First-principles data

YRh2NiB (P4/mmm, no. 123)
functional: GAM
lowest optical phonon at the zone centre (negative if imaginary): 118.0 cm⁻¹